Calculated properties

1. rhombohedral Sc4AgCu2Ga [R-3m, no. 166]: DFT (PBEsol) DOS near EF (about ±0.4 eV) 0.835 states/eV per atom
2. ZnWN2 [P63mc]: HSE06 hybrid DFT DOS near EF (about ±0.4 eV) 0.014 states/eV per atom